Calculated properties

PBEsol gives a two-dimensional (2D) nanosheet of CrOI (remark: not the ground state; without LO-TO splitting) an ω_max(Γ) of 569 cm^-1.
SCAN predicts that monoclinic ordered Sn0.25Ge0.75Te (Cm) (ε_biax = -1.2% in the (001) plane) has a mean atomic volume of 28.1 Å³/atom.
SevenNet-0 (machine-learned potential) gives tetragonal CoCuAl2 (P4/mmm) (under uniaxial strain of +1.5% in the [100] direction, other dimensions fixed) a total energy per atom referenced to zero strain of 1.438 meV atom⁻¹ and an axial stress under uniaxial loading (tensile positive) of 2.370 GPa.
MACE-MPA-0 (machine-learned potential) gives orthorhombic AgCuAl (Imm2) (under uniaxial strain of +3% in the [001] direction, other dimensions fixed) a total energy per atom referenced to zero strain of 4.830 meV atom⁻¹ and an axial stress under uniaxial loading (tensile positive) of 3.335 GPa.
r²SCAN gives tetragonal Nb2Cr2CN (P4mm) (ε_biax = -0.75% in the (001) plane) an a-axis lattice constant of 3.023 Å, a unit-cell edge length c of 7.334 Å, a density ρ of 7.824 g/cm3, a mean nearest-neighbour (NN) spacing of 2.073 Å, a min. N–1NN distance of 2.018 Å and a distance from N to its farthest first-shell neighbor of 2.318 Å.
PBEsol gives cubic ZrNi4Zn (F-43m) a density of states within about 0.2 eV of the Fermi energy of 0.616 states/eV per atom.
r²SCAN predicts that C40 VSi2 (P6222) has a density of states within about 0.2 eV of the Fermi energy of 0.549 states/eV per atom.
PBE predicts that a sheet of Bi2SbAsSe3Te3 (-1% biaxial strain in its plane) (remark: doubtful) has an ionization energy of 5.35 eV.
SevenNet-l3i5 (machine-learned potential) gives B3 AlSb a compression modulus of 46 GPa. Experimentally, AlSb (F-43m) has a bulk modulus of 58.2 GPa (zincblende).
PBE predicts that a two-dimensional (2D) nanosheet of MnFeBr4 (uniaxially strained in-plane by +2%, normal to a shortest lattice vector) has a computed energy band gap of 0.00 eV.
PBE gives orthorhombic GeSc2Se2Te2 (Imm2) a mean atomic volume of 27.0 Å³/atom.
PBEsol gives Pb2ZrTiO6 (P4mm) (-3.6% biaxial strain in the (110) plane) a mean atomic volume of 12.9 Å³/atom.
r²SCAN gives monoclinic KBiZr2O6 (C2/m) a computed direct band gap of 3.562 eV.
PBEsol gives Ac2ZnSn (Fm-3m) a computed energy band gap of 0.00 eV.
HSE06@PBE predicts that orthorhombic Sr2ZrPbO6 (Pmm2) has a computed direct band gap of 2.820 eV.
PBE predicts that trigonal Ga2AlN2Sb (P3m1) (remark: without LO-TO splitting) has an ω_max(Γ) of 633 cm^-1.